DFT results

Within r2SCAN+rVV10, a C atom (in C4H12NO3Si; bonded to 2 H, N and C) of the adsorbed product of the step O-SiH2(NEt2)* + O3 → O-SiH2(NEtCHMe-OOOH)* (earlier: SiH2(NEt2)2 binds at O-H and loses NEt2 as HNEt2) on low-cristobalite SiO2 (101) facet terminated by single silanols at 4.9/nm² (surface coverage 0.61 nm⁻²) (remark: the product may have lower forms) is found to have a C-H bond distance of 1.09 Å, a C-N bond distance of 1.47 Å, a length of the C–C bond of 1.52 Å and a z − z(top heavy atom of the adsorbate-free surface) of 2.6 Å.